Calculated properties

O-covered Mo(110) (0.50 ML, threefold sites, 2×1), C atom (bonded to 3 H and C; one of 4 alike) of intact adsorbed SiH3(NiPr2), areal coverage of 0.89 per square nanometer / r2SCAN ΔSCF on r2SCAN+rVV10 geometries (remark: not checked against measurements; at best metastable, as a reacted form is lower) / ΔBE_initial(C 1s) vs C bonded to 3 H and C in gas-phase SiH3(NiPr2) (adsorbate-free surface WF added) 0.78 eV
fluorinated monoclinic HfO2(-111), with 18.3 F per nm², C atom (bonded to H and 2 O) of intact adsorbed HCOOH, coverage 0.76 per nm² / r2SCAN ΔSCF on r2SCAN+rVV10 geometries (remark: not checked against measurements; the surface is metastable, as it has a lower form; a bond of the surface opens) / initial-state part of the C 1s shift (relative to C bonded to H and 2 O in gaseous HCOOH) 2.40 eV
TiN(111) with a mixed O/OH termination (O:OH = 2:1) filling all sites of the next N layer, C atom (in C4HF5, which has no bond to the surface; bonded to 2 F and C; one of 2 alike) of reacted hexafluorobutadiene (split into C4HF5 (with H from the slab, with no bond to the surface) and HF (with H from the slab, with no bond to the surface)), areal coverage of 1.08 per square nanometer / r2SCAN ΔSCF on r2SCAN+rVV10 geometries (remark: not checked against measurements; an idealized termination; other products may be lower) / ΔBE_initial(C 1s) vs C bonded to 2 F and C in gas-phase C4F6 (adsorbate-free surface WF added) -2.34 eV
bare Ir(111), C atom (in C6H14NSi; bonded to 3 H and C; one of 4 alike) of reacted SiH3(NiPr2) (split into C6H14NSi (on Ir) and 3 × H (on Ir)), coverage 0.98 per nm² / r2SCAN ΔSCF on r2SCAN+rVV10 geometries (remark: not checked against measurements; other products may be lower) / ΔBE_initial(C 1s) vs C bonded to 3 H and C in gas-phase SiH3(NiPr2) (adsorbate-free surface WF added) 1.29 eV
Ru(0001) with a quarter monolayer of atomic oxygen adsorbed at hcp hollows in a (2×2) arrangement, C atom (in C9H15Pt; bonded to 3 H and Pt; one of 3 alike) of the adsorbed product of the step Pt(MeCp)Me3 → C9H15Pt* + H* (Pt(MeCp)Me3 dissociates at a C-H bond of the ring's methyl), areal coverage of 0.99 per square nanometer / r2SCAN ΔSCF on r2SCAN+rVV10 geometries (remark: not checked against measurements; the product may have lower forms) / initial-state part of the C 1s shift (relative to C bonded to 3 H and Pt in gaseous Pt(MeCp)Me3, after adding the adsorbate-free surface's work function) 1.38 eV
bare Si(100), with buckled dimers (p(2×2)), C atom (bonded to 2 H, O and C; C-O 1.50 Å, C-C 1.50 Å) of intact adsorbed Si(OEt)4, coverage 0.85 per nm² / r2SCAN ΔSCF on r2SCAN+rVV10 geometries (remark: not checked against measurements; at best metastable, as a reacted form is lower) / initial-state part of the C 1s shift (relative to C bonded to 2 H, O and C in gaseous Si(OEt)4) 1.99 eV
pristine Rh(111), C atom (in C2H5Zn; bonded to 2 H, C and Zn) of reacted ZnEt2 (split into C2H5Zn (on Rh) and C2H5 (on Rh)), areal coverage of 1.01 per square nanometer / r2SCAN ΔSCF on r2SCAN+rVV10 geometries (remark: not checked against measurements; other products may be lower) / initial-state part of the C 1s shift (relative to C bonded to 2 H, C and Zn in gaseous ZnEt2, after adding the adsorbate-free surface's work function) 0.86 eV
cubic diamond (C), boron-hydrogen pair (B(C)–H(i)), charge 0, atom: C with 1 H at 1.13 Å, 3 C at 1.52 to 1.53 Å and 1 B at 1.87 Å, 1.1 Å from the defect / r2SCAN ΔSCF (remark: such values missed their lab check) / C 1s initial-state CLS vs. defect-free bulk 0.46 eV / final-state relaxation contribution to the C 1s BE shift from the perfect-lattice value -0.14 eV
4H-SiC/SiO2 heterostructure formed on the polar faces, C atom (bonded to 1 H at 1.08 Å and 3 Si at 1.86 to 1.87 Å; bonded to the added H; 0.8 Å into the 4H-SiC from the interface at the C face (000-1) of 4H-SiC) at interstitial H (charge 0; spin moment 1 μB; 0.3 Å into the amorphous SiO2 from the interface at the C face (000-1) of 4H-SiC) in a stack / PBEsol ΔSCF on HSE06 geometries (remark: atoms' shifts narrowly missed their lab check; one small model of the interface) / initial-state C 1s binding energy shift relative to the same atom in the defect-free structure -0.50 eV / C 1s chemical shift due to final-state effects, relative to the same atom in the defect-free system 0.21 eV
NiAl(110) (clean surface), C atom (in C6H18N3Si; bonded to 3 H and N; one of 6 alike) of reacted SiH(NMe2)3 (split into C6H18N3Si (on Al and Ni) and H (on Ni)), areal coverage of 1.08 per square nanometer / r2SCAN ΔSCF on r2SCAN+rVV10 geometries (remark: not checked against measurements; other products may be lower) / initial-state part of the C 1s shift (relative to C bonded to 3 H and N in gaseous SiH(NMe2)3, after adding the adsorbate-free surface's work function) 1.67 eV
bare Co(0001), C atom (bonded to 3 H and C) of intact adsorbed EtOH, coverage 1.19 per nm² / r2SCAN ΔSCF on r2SCAN+rVV10 geometries (remark: not checked against measurements) / initial-state part of the C 1s shift (relative to C bonded to 3 H and C in gaseous EtOH, after adding the adsorbate-free surface's work function) 1.44 eV